α-quartz silica, S<sub>O</sub>-As<sub>Si</sub>, charge 0, spin 1/2, about C1 symmetry, nucleus: O with 1 Si at 1.63 Å and 1 As at 1.75 Å, 3.2 Å from the atom with the most spin by HSE => ¹⁷O A-tensor eigenvalue of smallest magnitude -18.9 MHz, ¹⁷O A-tensor eigenvalue of intermediate magnitude -20.2 MHz, largest-magnitude principal value of the ¹⁷O hyperfine tensor -34.7 MHz, core-polarization contribution to the ¹⁷O isotropic hyperfine coupling constant 2.75 MHz